Simulation summary

- Hf2Zr2S4TeSe3, 2D slab: AM05 (remark: doubtful: it includes the strain energy of another functional's geometry) ΔE_mix vs. isostructural 2D HfZrS2Se2 and 2D HfZrS2Te2 2.047 meV atom⁻¹